First-principles data

the Si(GeH₃)F₂-GeH₃ + HO₂⁻ reaction in aqueous solution (Si–Ge bond oxidation, SiGe cluster model) (3 further explicit waters, etchant at 1 mol/L, multistep oxidation) was studied in r²SCAN-D4/SMD//B3LYP-D4 (remark: this method missed its lab check; another path, with a much lower barrier, may be taken instead; ωB97M-V's barriers for Ge and SiGe are far above those from measured etch rates), where its activation free energy at 25 °C (largest rise from the reactants or any earlier minimum) equals 22.9 kJ mol⁻¹ and its lg(k/s⁻¹) per bond from Eyring theory at 25 °C and c(etchant) = 1 mol/L equals 8.8.
monoclinic Hf₀.₅Zr₀.₅O₂, space group P21/c, doped with beryllium (3.12% of cation sites) and containing 1.56% compensating oxygen vacancies (clamped to the polar phase's (001) plane at -2% biaxial strain, in its own lowest orientation, one quasi-random Zr16Hf15BeO63 cell) was studied in GGA-PBEsol (remark: not checked against measurements), where its mean static dielectric constant at fixed strain equals 18.3, its static ε^S33 in the film frame, long axis along the normal and twofold axis in the plane equals 15.7, its direction-averaged optical permittivity equals 5.09, its smallest principal static relative permittivity, strain-clamped equals 15.5, its intermediate principal value of the clamped static dielectric tensor equals 19.5 and its ε_max^S (static, largest principal value) equals 19.9.